Computed values

B on Al's site next to Hf on Al's site in wurtzite AlN in P63mc (charge +1) was studied in DFT-r2SCAN, where its Bader atomic charge at a single N site (distance to defect centre: 3.3 Å) equals -2.39 e, its Bader atomic charge at a single Al site (distance to defect centre: 3.4 Å) equals 2.40 e, its Bader atomic charge at a single N site (distance to defect centre: 3.5 Å) equals -2.19 e, its mean QTAIM charge q(Al) of 3 atoms 4.0 Å from the centre of the defect equals 2.40 e and its Bader atomic charge at a single Al site (distance to defect centre: 4.5 Å) equals 2.40 e.